With PET-MAD-S 1.6 (machine-learned potential), we obtain for GaAl$_{7}$P$_{8}$ (space group Pm, monoclinic) (uniaxially strained by +1% along [010]) an average volume per atom of 20.7 A^3/atom.